Calculated properties

Q: What does r²SCAN molecular dynamics give for a recoiling Te atom in Sb2Te3 (tetradymite structure, bonded to 6 Sb, 140-atom cell at 0 K, at r2SCAN+rVV10's lattice, kicked along [0.09 0.91 -1 -0.23], 41° from pointing at a bonded neighbour, on a line that passes 0.9 Å from the Te atom 4.3 Å ahead)?
A: The farthest excursion of the struck atom (after a recoil of 6.91 eV) is 1.80 Å, the farthest excursion of the struck atom (after a recoil of 9.95 eV) is 2.72 Å, the farthest excursion of the struck atom (after a recoil of 11.9 eV) is 3.42 Å, the farthest excursion of the struck atom (after a recoil of 14.3 eV) is 3.95 Å, the farthest excursion of the struck atom (after a recoil of 15.7 eV) is 4.19 Å and the farthest excursion of the struck atom (after a recoil of 17.2 eV) is 4.47 Å.